DFT results

amorphous InGaZnO4 of low density (5.53 g/cm³), Ga atom (bonded to 4 O; 3.61 Å from the defect) at interstitial H (charge -1; as a hydroxyl; nearest metals Ga at 2.4 Å, Zn at 2.5 Å, Zn at 2.5 Å, Zn at 2.9 Å and Ga at 3.1 Å)
functional: LAK on r2SCAN geometries
remark: such values missed their lab check; a learned potential made the glass; it may ionize in a larger cell; metals trap two of the electrons, and in HSE06 such forms are almost never as stable as charge +1; includes a lasting rearrangement of the glass
gallium-71 quadrupolar coupling C_Q: 7.4 MHz